Simulation summary

[RPBE//rev-vdW-DF2] reaction Ru(hfac)2(CO)2(g) + SiH(CH3)3(g) → Ru(s) + SiH3OC(CF3)(CHC(CF3)(O))(g) + Hhfac(g) + 3/2 C2H4(g) + 2 CO(g), Hhfac: hexafluoroacetylacetone (enol), hfac: hexafluoroacetylacetonate (remark: this method missed its lab check, putting depositions too far uphill): electronic energy change of the reaction, ΔE = 4.01 eV, reaction free energy at 200 °C with each gas at 1 bar = 0.91 eV, reaction free energy at 300 °C with each gas at 1 bar = 0.33 eV, reaction free energy at 400 °C with each gas at 1 bar = -0.24 eV
[HISS] a regular O atom (as a self-trapping site) near the interface of amorphous HfO2 on amorphous In3GaZn2O8, 1.3 Å into the amorphous In3GaZn2O8 from interface 1, at a site bonded to 1 Hf + 2 In, Fermi level at the VBM of amorphous In3GaZn2O8 (remark: one site in one model; not checked against measurements): formation energy from the neutral site as built, charge +2 = -1.13 eV, formation energy from the neutral site as built, charge +1 = -0.23 eV, formation energy from the neutral site as built, charge 0 = 0.00 eV
[LAK on r2SCAN geometries] amorphous In-Ga-Zn-O (In:Ga:Zn = 2:3:1), In atom (bonded to 6 O; 2.64 Å from the defect) at an O vacancy (charge +2; the missing O was bonded to 2 In, 1 Ga and 1 Zn; nearest metals In at 2.3 Å, In at 2.6 Å, Zn at 2.7 Å, Ga at 2.7 Å and In at 3.4 Å) (remark: such values missed their lab check, which had only other elements; a learned potential made the glass): ¹¹⁵In quadrupolar coupling constant C_Q = 209 MHz
[DD-PBE0 on HSE06 geometries] wurtzite ZnO (P63mc), Ag on Zn's site next to Sn on Zn's site, charge +2, spin 1/2, about C1 symmetry, nucleus: Ag with 4 O at 2.03 to 2.51 Å, part of the defect and with the most spin (remark: transition-metal guests' couplings missed their lab check; the orbital term is left out, and may be large): isotropic component of the silver-107 hyperfine tensor = 76.5 MHz, b(¹⁰⁷Ag) (A∥ = a + 2b) = 27.2 MHz
[r2SCAN+rVV10] Ta(110) clean surface, reaction H2O → OH* + H* (dissociative adsorption), 1.23 nm² cell: ΔE_ZPE of the intrinsic activation barrier (adsorbed state → TS) = -0.14 eV, zero-point energy correction to the transition-state energy relative to the separated reactants = -0.07 eV, zero-point vibrational energy (ZPVE) correction to the adsorption energy of the reactant before it reacts = 0.08 eV, ZPE(product) − ZPE(separated reactants) = -0.02 eV
[DFT (r2SCAN)] TiSi (titanium monosilicide) (Pnma, No. 62), zinc on the titanium site (remark: not checked against measurements): heat of solution of zinc (references: bulk Zn and bulk Ti) = 3.36 eV
[DFT (r2SCAN)] amorphous In-Ga-Zn oxide (In:Ga:Zn = 2:1:3), O atom (bonded to 1 In and 4 Zn; 3.72 Å from the defect) at an O vacancy (charge +2; the missing O was bonded to 2 In and 2 Zn; nearest metals Zn at 1.8 Å, In at 2.6 Å, Zn at 2.6 Å, In at 2.7 Å and In at 3.4 Å) (remark: not checked against measurements; a learned potential made the glass; includes a lasting rearrangement of the glass; without the cell's charged background, about 0.2 eV higher per unit of positive charge; with the core hole its sign may differ): initial-state contribution to the O 1s binding energy shift from the average over O atoms in the defect-free film = 0.39 eV, ΔEB(O 1s, initial state) with respect to the same site in the defect-free cell = -0.38 eV
[RPBE//r2SCAN+rVV10] clean β-Si3N4(10-10) surface, etch step CCl4(g) → CCl3 (near the surface, with no covalent bond to it) + Cl (on 1 Si), with the surface's N-Si and N-Si parted (CCl4 breaking its C-Cl bond), 1.32 nm² cell (remark: not checked against measurements; a lower product lies off this path): energy of reaction (infinitely separated reactants to product) = -1.68 eV
[r2SCAN with a full core hole] amorphous In-Ga oxide (In:Ga = 1:5), O atom (neighbours Ga at 1.85 Å (which has 4 O), Ga at 1.88 Å (4 O), Ga at 1.97 Å (4 O); 2.48 Å from the defect) at an O vacancy (charge +2; the missing O was bonded to 4 Ga; nearest metals Ga at 2.1 Å, Ga at 2.3 Å, Ga at 2.4 Å, Ga at 2.7 Å and Ga at 3.1 Å), 1 eV broadening, energy scale calibrated to ZnO's measured peak (remark: such values missed their lab check; a learned potential made the glass; includes a lasting rearrangement of the glass): O K-edge XANES onset energy at σ = 0.25 Mb = 532.76 eV, spectral centroid Ec of the oxygen K-edge absorption in the range 528 to 548 eV = 538.68 eV, E_peak (O K-edge XAS, peak 1 of 4) = 534.4 eV, energy of the 2nd of 4 peaks in the O K-edge XANES = 537.0 eV, hν at O K-edge XAS peak 3 of 4 = 541.0 eV, E_peak (O K-edge XAS, peak 4 of 4) = 546.1 eV
[PBEsol on r2SCAN geometries] V2N (divanadium nitride) (P-31m, No. 162), vacancy-mediated migration of cadmium, on V's site, paired with a vacancy of V (remark: the same calculation in r2SCAN missed its lab check): Ea for diffusion at constant cv = 2.39 eV
[rev-vdW-DF2 with HSE06 band edges] GaAl3P4 (gallium aluminum phosphide) (P-43m, No. 215), bismuth on the gallium site, an ordered alloy, with the pure elements as reservoirs (remark: not checked against measurements): formation energy with the Fermi level at midgap = 2.57 eV, favoured charge state with the Fermi energy at the middle of the band gap = 0.00 e
[DLPNO-CCSD(T)/CBS//B3LYP-D4 plus ωB97M-V/SMD solvation] the aqueous cleavage of the Ge-Si bond of GeH2(SiH3)-SiH3 (a cluster model of SiGe) by OH⁻, 2 further explicit waters, etchant at 1 mol/L, direct path with no adduct (remark: this method missed its lab check; the change with temperature is unreliable; ωB97M-V's barriers for Ge and SiGe are far above those from measured etch rates): log10 of the reaction rate per bond in 1/s from the Eyring equation at 80 °C with 1 M etchant = -5.1
[rev-vdW-DF2] H2O adsorbed on Si-terminated IrSi(011) (axes b < a < c) precovered with 5.1 OH per nm², 1.57 nm² cell (remark: this method missed its lab check on clean surfaces; it binds differently on the clean surface): E_ads − E_ads(clean surface), positive if weaker = 0.02 eV
[PBEsol on r2SCAN geometries] intermetallic RuTi (Pm-3m, No. 221), lithium on the titanium site, rich limits set by the pure elements or spontaneous vacancies, ignoring other compounds (remark: not checked against measurements; may not be converged with the cell's size): dissolution energy of Li from bulk Li (Ru-rich) = 0.01 eV, dissolution energy of Li from bulk Li (Ti-rich) = 1.52 eV
[ωB97M-V/SMD//B3LYP-D4 with no outer waters] [As(H3SiO4)2(OH)](aq), trigonal pyramidal, singlet, ligand bound by 2 O, protonated at O ×6; ligand, in any protonation state: silicate: intrinsic atomic orbital (IAO) charge of the As atom = 1.44 e, mean q_IAO per H3SiO4 ligand = -0.52 e, intrinsic atomic orbital (IAO) charge of the hydroxo ligand = -0.41 e, q_IAO(most positive H) = 0.435 e
[ωB97M-V/SMD//B3LYP-D4] reaction of the silicon oxynitride model cluster Si(NH2)3-OSiH3 with aqueous H2PO4⁻ to break the Si–O bond, 3 further explicit waters, etchant at 1 mol/L, associative path (remark: this method missed its lab check; probably overstates the barrier, as another protonated group would leave first): largest free energy barrier at 25 °C measured from the reactants or any preceding minimum = 98.4 kJ mol⁻¹, log10 of the reaction rate per bond in 1/s from the Eyring equation at 25 °C with 1 M etchant = -4.4
[hybrid DFT (HSE06)] Al-site Zn near the a-Al2O3/a-InGa3Zn2O8 interface, 4.8 Å into the amorphous Al2O3 from interface 2, at a site bonded to 5 O, Fermi level at the VBM of amorphous InGa3Zn2O8, against hcp Zn and fcc Al (remark: one site in one model; a hybrid's energy for a metal is a doubtful reference; not checked against measurements): defect formation energy in charge state -1 = 6.83 eV
[DFT (r2SCAN)] wurtzite AlN (P63mc), Be on Al's site next to Y on Al's site, charge -1 (remark: such values missed their lab check, which had only other elements): initial-state EB(defective) − EB(pristine) for Al 2p, averaged over 2 atoms 2.7 Å from the defect center = -0.65 eV, initial-state Al 2p core-level shift ΔEB with respect to the perfect crystal for the atom at 2.8 Å from the defect centre = -0.62 eV, initial-state EB(defective) − EB(pristine) for Al 2p, averaged over 2 atoms 4.0 Å from the defect center = -0.53 eV, initial-state EB(defective) − EB(pristine) for Al 2p, averaged over 2 atoms 4.3 Å from the defect center = -0.55 eV
[DFT (PBEsol)] anatase TiO2 with 1 Be for Ti and 2 Sb for Ti in 16 formula units, lowest arrangement found, stress-free, space group P1, the ideal anatase cell's axes a ≤ b (remark: the same calculation in PBEsol on the r2SCAN+rVV10 structure missed its lab check): optical dielectric constant along the a axis = 6.03, relative permittivity at optical frequencies for E ∥ b = 5.97, ε^∞_cc = 5.71
[r2SCAN+rVV10 with HSE06 band edges] hexagonal cadmium(II) selenide, scandium on the cadmium site (remark: a further charge may be stable; this method missed its lab check): highest stable charge state = 1 e, lowest stable net charge = 0.00 e
[DFT (r2SCAN)] α-tin(II) oxide (P4/nmm, No. 129), hydrogen–sodium defect pair (H_i–Na_Sn), charge 0, C1 symmetry, local vibrational mode: the highest of 3, mainly a stretch of O-H: harmonic wavenumber ν̃ = 3375 cm^-1, harmonic LVM frequency ω after D-for-H substitution at the defect = 2457 cm^-1, harmonic vibrational frequency with ¹⁸O substituted for ¹⁶O at an O site 0.98 Å from the defect H atom = 3363 cm^-1
[DFT (r2SCAN)] near-interfacial oxygen vacancy in the SiO2/GaN(1-100) system, 4.5 Å into the amorphous SiO2 from interface 1, at a site bonded to 2 Si (remark: one site in one model; a metastable level in HSE06; not converged with the cell's size; the same calculation in HSE06 missed its lab check): (+2/+1) charge transition level above the VBM of GaN = 0.86 eV
[DFT (r2SCAN)] an As vacancy near the interface of HfO2 on GaAs(110), 7.1 Å into the GaAs from interface 1, the upper (110) face of GaAs against HfO2, at a site bonded to 4 Ga (remark: one site in one model; the same calculation in HSE06 missed its lab check): (+1/-1) charge transition level above the VBM of GaAs = 0.42 eV
[binary-encounter-Bethe (BEB) theory on G0W0 levels//ωB97X-D3(BJ)] gaseous AlMe2(SiH3), name: dimethyl(silyl)aluminium (remark: not checked against measurements): total EI cross section (70 eV) = 14.8 Å², total EI cross section (100 eV) = 13.8 Å², total EI cross section (200 eV) = 10.3 Å², total EI cross section (500 eV) = 5.76 Å², total EI cross section (1000 eV) = 3.42 Å²